We ran PBEsol on HSE06 geometries on N on O's site with added H (charge 0; 6.8 Å into the amorphous InGaZn4O7 from the interface; nearest its centre are H at 0.5 Å, N at 0.5 Å and Ga at 2.0 Å) in a stack of amorphous HfO2 on amorphous InGaZn4O7 (remark: atoms' shifts narrowly missed their lab check; one small model of the interface) and found that its initial-state Ga 2p binding-energy shift caused by the defect (one atom 2.0 Å from the defect's centre) is 0.04 eV, its initial-state Ga 2p binding-energy shift caused by the defect (one atom 2.1 Å from the defect's centre) is 0.06 eV, its initial-state Zn 2p binding-energy shift caused by the defect (one atom 2.2 Å from the defect's centre) is 0.11 eV, its initial-state O 1s binding-energy shift caused by the defect (one atom 2.6 Å from the defect's centre) is 0.04 eV, its initial-state O 1s binding-energy shift caused by the defect (one atom 2.7 Å from the defect's centre) is -0.06 eV and its initial-state Ga 2p binding-energy shift caused by the defect (one atom 2.9 Å from the defect's centre) is 0.11 eV.